{"formula": "clean MgO(100)", "case": "surface Mg atom (bonded to 5 O; 2.2 Å below the adsorbate-free surface's top heavy atom) beside intact adsorbed Si2Cl6, coverage 0.71 per nm²", "xc": "PBEsol ΔSCF on r²SCAN+rVV10 geometries", "remark": "its lab check passed, but had no case like this; its calibration, in a metal, may not carry over; a bond of the surface opens", "Mg 2p3/2 binding energy (referenced to the vacuum level of the adsorbate-free surface, calibrated to one measured line) [eV]": 53.45}